Calculated properties

formula	symmetry	case	functional	remark	result
bare (0001) β-Si3N4	-	surface N atom (bonded to H and 2 Si; 0.3 Å below the adsorbate-free surface's top heavy atom) beside reacted EtOH (split into C2H5O (on Si) and H (on N)), adsorbed at an areal density of 0.67/nm²	r2SCAN on r2SCAN+rVV10 geometries	the surface is metastable, as it has a lower form; other products may be lower	Bader atomic charge q(N) in the electronic ground state -1.96 e; Q_Bader of N (final state, incl. core-hole charge) -1.55 e
bare (110)-oriented surface of rutile-structured TiO2	-	N atom (in C6H18HfN3; bonded to 2 C and Hf; N-C 1.45 to 1.47 Å, N-Hf 2.07 Å) of the adsorbed product of the step Hf(NMe2)4 → Hf(NMe2)3* + NMe2*, adsorbed at an areal density of 0.87/nm²	r2SCAN on r2SCAN+rVV10 geometries	the product may have lower forms	Bader atomic charge q(N) in the electronic ground state -1.30 e; Q_Bader of N (final state, incl. core-hole charge) -1.20 e; adsorbate's uptake of Bader electrons in response to core ionisation (overstates the charge transfer) 0.22
bare Pnma-NiSi(010) (shortest cell edge along b)	-	N atom (bonded to 3 Si, and to Si of the surface) of intact adsorbed trisilylamine, adsorbed at an areal density of 0.89/nm²	r2SCAN on r2SCAN+rVV10 geometries	the thin slab distorts; the surface is metastable, as it has a lower form; partly dissociated, with a bond stretched by over 18%; at best metastable, as a reacted form is lower	Bader atomic charge q(N) in the electronic ground state -2.35 e; Q_Bader of N (final state, incl. core-hole charge) -1.81 e; adsorbate's uptake of Bader electrons in response to core ionisation (overstates the charge transfer) 0.68
GaN (gallium mononitride)	-	H-Al pair (H_i–Al_Ga), charge -1, atom: N with 3 Ga at 1.91 to 1.97 Å and 1 Al at 1.92 Å, 1.9 Å from the defect	DFT (r2SCAN)	-	ground-state q_Bader(N) -1.79 e; change in N Bader charge relative to the perfect crystal -0.18 e
Si2N2O (disilicon dinitride oxide)	Cmc2_1	H-vacancy pair (H_i–V_O), defect charge of -1	DFT (r2SCAN)	-	N Bader charge (one atom, 3.6 Å from the defect center) -2.31 e; Si Bader charge (one atom, 3.7 Å from the defect center) 3.12 e; ⟨q_Bader⟩ over 2 Si atoms at 3.9 Å from the defect centre 3.12 e; O Bader charge (one atom, 4.1 Å from the defect center) -1.65 e; Si Bader charge (one atom, 4.4 Å from the defect center) 3.11 e
gaseous (diethylamino)silane (SiH3(NEt2))	-	N atom (bonded to 2 C and Si), free gas-phase molecule	r2SCAN on r2SCAN+rVV10 geometries	-	Bader atomic charge q(N) in the electronic ground state -1.56 e; Q_Bader of N (final state, incl. core-hole charge) -1.34 e
monoclinic HfO2	P21/c	N on O's site next to interstitial H, charge +2, on the O site with 3 Hf at 2.04 to 2.14 Å, atom: N with 1 H at 1.02 Å, 1 O at 1.49 Å and 2 Hf at 2.17 to 2.27 Å, part of the defect	DFT (r2SCAN)	-	ground-state q_Bader(N) -0.85 e
a-SiO2 (4.1 OH/nm²)	-	N atom (in a molecule with no bond to the surface; bonded to 2 C and Ta; one of 4 alike) of intact adsorbed Ta(NMe2)5, adsorbed at an areal density of 0.69/nm²	r2SCAN on r2SCAN+rVV10 geometries	one small patch, and a learned potential made the glass; the surface is metastable, as it has a lower form; at best metastable, as a reacted form is lower	Bader atomic charge q(N) in the electronic ground state -1.24 e; Q_Bader of N (final state, incl. core-hole charge) -1.18 e; adsorbate's uptake of Bader electrons in response to core ionisation (overstates the charge transfer) 0.05; range of initial-state N 1s core-level shifts among like atoms (max − min) 0.11 eV
pristine TiN(100)	-	N atom (bonded to 2 C, and to Ti of the surface) of intact adsorbed imidazole, adsorbed at an areal density of 0.86/nm²	r2SCAN on r2SCAN+rVV10 geometries	-	Bader atomic charge q(N) in the electronic ground state -1.32 e
TaN(001)/a-HfO2/TaN(001) stack with 4.8 extra O atoms per nm²	-	N atom (bonded to 6 Ta at 2.17 to 2.30 Å; 3.1 Å from the defect's centre; 2.2 Å into the electrode from the electrode's outer plane) at an N vacancy (4.4 Å into the electrode from the electrode's outer plane) in a stack	DFT (r2SCAN)	one small model of the interface; the stack has a lower, rebuilt form	net atomic charge of N from Bader analysis of the ground state -1.83 e
p(2×1)-O/Mo(110) (0.5 ML, threefold hollow)	-	N atom (in C9H17HfN2; bonded to 2 C and Hf) of reacted HfCp(NMe2)3 (split into C9H17HfN2 (on Mo and O) and C2H6N (on Mo)), adsorbed at an areal density of 0.89/nm²	r2SCAN on r2SCAN+rVV10 geometries	other products may be lower	Bader atomic charge q(N) in the electronic ground state -1.26 e
wurtzite AlN	P63mc	Ge on Al's site next to a vacancy of Al, charge -2	DFT (r2SCAN)	-	N Bader charge (one atom, 3.7 Å from the defect center) -2.36 e; Al Bader charge (one atom, 3.8 Å from the defect center) 2.41 e; ⟨q_Bader⟩ over 2 Al atoms at 4.1 Å from the defect centre 2.41 e; ⟨q_Bader⟩ over 2 Al atoms at 4.4 Å from the defect centre 2.42 e
pristine rhodium (111) substrate	-	N atom (bonded to H and 2 C, and to Rh of the surface) of intact adsorbed HNMe2, adsorbed at an areal density of 1.01/nm²	r2SCAN on r2SCAN+rVV10 geometries	-	Bader atomic charge q(N) in the electronic ground state -1.12 e; Q_Bader of N (final state, incl. core-hole charge) -1.19 e; adsorbate's uptake of Bader electrons in response to core ionisation (overstates the charge transfer) 0.46
Ru (elemental ruthenium)	P6_3/mmc	migration of the N interstitial, at the top of the highest barrier on the 3D diffusion pathway, 3 Ru neighboring N	DFT (r2SCAN)	-	q_Bader(N) -0.99 e; nitrogen atomic volume V from Bader partitioning 7.3 Å3
bare monoclinic ZrO2(-111)	-	N atom (in C2H6N; bonded to 2 C, and to 2 Zr of the surface) of the adsorbed product of the step SiMe3(NMe2) → SiMe3* + NMe2*, coverage 0.75 per nm²	r2SCAN on r2SCAN+rVV10 geometries	the product may have lower forms	Bader atomic charge q(N) in the electronic ground state -1.25 e; Q_Bader of N (final state, incl. core-hole charge) -1.20 e; adsorbate's uptake of Bader electrons in response to core ionisation (overstates the charge transfer) 0.31
F-terminated amorphous Al2O3 (7.2 F nm⁻²)	-	N atom (bonded to 3 H, and to Al of the surface) of intact adsorbed NH3, adsorbed at an areal density of 0.90/nm²	r2SCAN on r2SCAN+rVV10 geometries	one small patch, and a learned potential made the glass; the surface is metastable, as it has a lower form; a bond of the surface opens	Bader atomic charge q(N) in the electronic ground state -1.37 e; Q_Bader of N (final state, incl. core-hole charge) -1.43 e; adsorbate's uptake of Bader electrons in response to core ionisation (overstates the charge transfer) 0.12
InGaZnO4 (indium gallium zinc oxide)	P2/m	Sn-N pair (Sn_Ga–N_O), Ga and Zn ordered in rows, charge 0, on the O site with 2 Ga at 1.88 to 2.15 Å and 2 Zn at 1.97 Å, atom: N with 1 Ga at 1.88 Å, 2 Zn at 1.95 to 1.96 Å and 1 Sn at 2.06 Å, part of the defect	DFT (r2SCAN)	-	ground-state q_Bader(N) -1.55 e
gaseous tris(N,N'-diisopropylformamidinato)yttrium (Y(iPr-fmd)3)	-	N atom (bonded to 2 C and Y; one of 6 alike), isolated molecule	r2SCAN on r2SCAN+rVV10 geometries	-	Bader atomic charge q(N) in the electronic ground state -1.42 e; Q_Bader of N (final state, incl. core-hole charge) -1.25 e
pristine iridium (111) substrate	-	N atom (bonded to 2 H and C, and to Ir of the surface) of intact adsorbed aniline, adsorbed at an areal density of 0.98/nm²	r2SCAN on r2SCAN+rVV10 geometries	-	Bader atomic charge q(N) in the electronic ground state -1.16 e; Q_Bader of N (final state, incl. core-hole charge) -1.23 e; adsorbate's uptake of Bader electrons in response to core ionisation (overstates the charge transfer) 0.69
metal-insulator-metal stack (amorphous HfO2, TiN(001) electrodes)	-	N atom (bonded to 6 Ti at 1.97 to 2.46 Å; 2.1 Å from the defect's centre; 4.0 Å into the electrode from the electrode's outer plane) at interstitial O (3.2 Å into the electrode from the electrode's outer plane) in a stack	DFT (r2SCAN)	one small model of the interface; the stack has a lower, rebuilt form	net atomic charge of N from Bader analysis of the ground state -1.64 e
clean Ge(100)-p(2×2) with buckled dimers	-	N atom (in F2N; bonded to 2 F, and to Ge of the surface) of reacted NF3 (split into F2N (on Ge) and F (on Ge)), adsorbed at an areal density of 0.78/nm²	r2SCAN on r2SCAN+rVV10 geometries	other products may be lower	Bader atomic charge q(N) in the electronic ground state 0.15 e
bare C54-TiSi2(001)	-	N atom (bonded to H and 2 C, and to Ti of the surface) of intact adsorbed pyrrole, coverage 0.64 per nm²	r2SCAN on r2SCAN+rVV10 geometries	the thin slab distorts; the surface is metastable, as it has a lower form	Bader atomic charge q(N) in the electronic ground state -1.25 e; Q_Bader of N (final state, incl. core-hole charge) -1.22 e; adsorbate's uptake of Bader electrons in response to core ionisation (overstates the charge transfer) 0.51
c-boron nitride	-	N-on-B antisite defect (N_B), charge 0, atom: N with 3 B at 1.46 Å, 2.3 Å from the defect	DFT (r2SCAN)	-	ground-state q_Bader(N) -2.19 e; change in N Bader charge relative to the perfect crystal 0.00 e
bare Si(100), with buckled dimers (p(2×2))	-	N atom (in N2, which has no bond to the surface; bonded to N; one of 2 alike) of reacted N2O (split into N2 (with no bond to the surface) and O (on Si)), coverage 0.85 per nm²	r2SCAN on r2SCAN+rVV10 geometries	other products may be lower; less sure, as electrons probably drifted into a level that the hole pulls down; a charge-transfer final state, so the main line may lie higher	Q_Bader of N (final state, incl. core-hole charge) -0.58 e; adsorbate's uptake of Bader electrons in response to core ionisation (overstates the charge transfer) 0.69
pristine platinum (111) substrate	-	N atom (in C2H6N; bonded to 2 C, and to 2 Pt of the surface) of the adsorbed product of the step SiMe3(NMe2) → SiMe3* + NMe2*, adsorbed at an areal density of 0.94/nm²	r2SCAN on r2SCAN+rVV10 geometries	the program warned about the relaxation's electronic state; the product may have lower forms	Bader atomic charge q(N) in the electronic ground state -0.95 e; Q_Bader of N (final state, incl. core-hole charge) -1.07 e; adsorbate's uptake of Bader electrons in response to core ionisation (overstates the charge transfer) 0.81
Si0.5Ge0.5(100)-(2×1), with one H on each dimer atom	-	N atom (in C5H9N2, which has no bond to the surface; bonded to 3 C; one of 2 alike) of reacted 1,3-dimethylimidazol-2-ylidene (turned into C5H9N2 (with H from the slab, with no bond to the surface)), coverage 0.82 per nm²	r2SCAN on r2SCAN+rVV10 geometries	one random arrangement of the alloy; other products may be lower; a charge-transfer final state, so the main line may lie higher	Q_Bader of N (final state, incl. core-hole charge) -1.22 e; adsorbate's uptake of Bader electrons in response to core ionisation (overstates the charge transfer) 0.49
pristine CoSi2(111) terminated by a complete Si–Co–Si triple layer	-	N atom (bonded to 2 C and Ti) of intact adsorbed Ti(NMe2)4, adsorbed at an areal density of 0.91/nm²	r2SCAN on r2SCAN+rVV10 geometries	-	Bader atomic charge q(N) in the electronic ground state -1.21 e